DFT results

Calculations on VSnS2Se2 in P-3m1 (+2% (0001) biaxial strain, out-of-plane dimension fixed) with LDA yield an electronic density of states near the Fermi level (within about 0.2 eV) of 0.412 states/eV per atom, a spin polarization around the Fermi energy of 76.93 % and a maximum spin magnetic moment on a single atom of 1.164 μ_B.

With rev-vdW-DF2, we obtain for HfNb4 in C2/m an electronic density of states near the Fermi level (within about 0.2 eV) of 1.456 states/eV per atom.

With PBEsol, we obtain for WTi3 in Cmmm an electronic density of states near the Fermi level (within about 0.2 eV) of 1.847 states/eV per atom, an average band velocity magnitude at EF of 2.361 10⁵ m/s, a free-carrier plasma energy averaged over all directions of 5.016 eV and an orientation-averaged ρλ product of 6.135 10⁻¹⁶ Ω m².

Calculations on ordered Ba0.5Sr0.5Au2 in Immm with HSE12s yield an electronic density of states near the Fermi level (within about 0.2 eV) of 0.277 states/eV per atom.

With HSE06, we obtain for TiAuAl2 in P4/mmm an electronic density of states near the Fermi level (within about 0.2 eV) of 0.358 states/eV per atom, an average band velocity magnitude at EF of 6.373 10⁵ m/s, a Hill-averaged shear modulus GH of 73.15 GPa, an E_Hill of 186.1 GPa, an elastic modulus C11 of 226.8 GPa and an elastic modulus C12 of 102.7 GPa.

With AM05, we obtain for Ni5SiAs in P4/mmm an electronic density of states near the Fermi level (within about 0.2 eV) of 0.581 states/eV per atom.

Calculations on Ti3NbIn2 in P4/mmm (external pressure of 10 GPa) with PBEsol yield an electronic density of states near the Fermi level (within about 0.2 eV) of 0.675 states/eV per atom.

With LDA, we obtain for BaLaSi2 in Cmcm an electronic density of states near the Fermi level (within about 0.2 eV) of 0.706 states/eV per atom.

Calculations on Nb4Ni in Fmmm with PBEsol yield an electronic density of states near the Fermi level (within about 0.2 eV) of 0.984 states/eV per atom.

Calculations on In2BNSb2 in Cm with AM05 yield an electronic density of states near the Fermi level (within about 0.2 eV) of 0.184 states/eV per atom.

Calculations on Cu2ZnSnSe3Te in Cm with r2SCAN+SOC yield an electronic density of states near the Fermi level (within about 0.2 eV) of 0.038 states/eV per atom.

With LDA, we obtain for BaNiCu in P-6m2 (constrained to the BaNiZn lattice) an electronic density of states near the Fermi level (within about 0.2 eV) of 0.660 states/eV per atom, an average band velocity magnitude at EF of 3.708 10⁵ m/s and a maximum spin magnetic moment on a single atom of 0.000 μ_B.

Calculations on Y2Sc2CAs2 in I4/mmm (constrained to the Y2Sc2CSb2 lattice) with LDA yield an electronic density of states near the Fermi level (within about 0.2 eV) of 0.927 states/eV per atom.

Calculations on W3Nb in Pm-3n with HSE12s (remark: doubtful) yield an electronic density of states near the Fermi level (within about 0.2 eV) of 0.642 states/eV per atom.

Calculations on Ir3CuAl4 in P4/mmm with LDA yield an electronic density of states near the Fermi level (within about 0.2 eV) of 0.332 states/eV per atom.

With WC, we obtain for Cu5Sb in C2/m an electronic density of states near the Fermi level (within about 0.2 eV) of 0.279 states/eV per atom.

Calculations on Ca2Pd3Cu in R-3m with PBEsol yield an electronic density of states near the Fermi level (within about 0.2 eV) of 0.412 states/eV per atom, a Hill-averaged shear modulus GH of 42.67 GPa, an E_Hill of 112.3 GPa, an elastic modulus C11 of 170.9 GPa, an elastic modulus C12 of 73.08 GPa and an elastic modulus C13 of 64.29 GPa.

With LDA, we obtain for PbSiC3 in R-3m an electronic density of states near the Fermi level (within about 0.2 eV) of 0.109 states/eV per atom.

With HSE06, we obtain for Pd5Mg in P-62m (remark: doubtful) an electronic density of states near the Fermi level (within about 0.2 eV) of 0.765 states/eV per atom.

Calculations on AuCu4 in I4/m with MS-B86bl yield an electronic density of states near the Fermi level (within about 0.2 eV) of 0.298 states/eV per atom.

With r2SCAN-L, we obtain for GeSi4C4Sn in P3m1 an electronic density of states near the Fermi level (within about 0.2 eV) of 0.113 states/eV per atom.

Calculations on ordered ScSe0.5S0.5 in R-3m with PBEsol yield an electronic density of states near the Fermi level (within about 0.2 eV) of 0.496 states/eV per atom, an average band velocity magnitude at EF of 4.241 10⁵ m/s, a Hill-averaged shear modulus GH of 50.36 GPa, an E_Hill of 129.0 GPa, a free-carrier plasma energy averaged over all directions of 4.041 eV and an intraband plasma energy for polarisation parallel to the basal plane of 4.541 eV.

Calculations on VSe2 in R-3m (constrained to the TaSe2 lattice) with LDA yield an electronic density of states near the Fermi level (within about 0.2 eV) of 0.661 states/eV per atom, an average band velocity magnitude at EF of 2.061 10⁵ m/s, a spin polarization around the Fermi energy of 19.81 % and a maximum spin magnetic moment on a single atom of 0.839 μ_B.

Calculations on Nb2H in C2/m with N12 yield an electronic density of states near the Fermi level (within about 0.2 eV) of 0.577 states/eV per atom and an average band velocity magnitude at EF of 4.885 10⁵ m/s.

Calculations on Cu3O in P-31m (external pressure of 12 GPa) with AM05 yield an electronic density of states near the Fermi level (within about 0.2 eV) of 0.223 states/eV per atom.

With PBEsol, we obtain for Zr2NbCo2 in Immm an electronic density of states near the Fermi level (within about 0.2 eV) of 0.914 states/eV per atom.

Calculations on SrCo2Ge2 in I4/mmm (constrained to the SrRu2Ge2 lattice) with PBEsol yield an electronic density of states near the Fermi level (within about 0.2 eV) of 0.651 states/eV per atom, a spin polarization around the Fermi energy of 8.34 %, a maximum spin magnetic moment on a single atom of 0.554 μ_B, a free-carrier plasma energy averaged over all directions of 3.886 eV, an intraband plasma energy for polarisation parallel to the basal plane of 4.007 eV and a Drude plasma frequency for light polarized along c of 3.631 eV.

Calculations on TiRh3 in Pm-3m (-3% axial strain in the [001] direction) with r²SCAN yield an electronic density of states near the Fermi level (within about 0.2 eV) of 0.871 states/eV per atom, an average band velocity magnitude at EF of 4.240 10⁵ m/s, an E_strain of 10.25 meV atom⁻¹ and a tension-positive uniaxial stress of -7.814 GPa.

Calculations on CaLaIn4 in Imm2 (-3% axial strain in the [100] direction) with rVV10 yield an electronic density of states near the Fermi level (within about 0.2 eV) of 0.562 states/eV per atom.

Calculations on Na2WOCl5 in I4mm with v2-sregTM yield an electronic density of states near the Fermi level (within about 0.2 eV) of 0.404 states/eV per atom.

Calculations on HfCuZn in Immm with r2SCAN+SOC yield an electronic density of states near the Fermi level (within about 0.2 eV) of 0.698 states/eV per atom.

With LDA, we obtain for ZrAuAg2 in I-4m2 an electronic density of states near the Fermi level (within about 0.2 eV) of 0.665 states/eV per atom and an average band velocity magnitude at EF of 4.195 10⁵ m/s.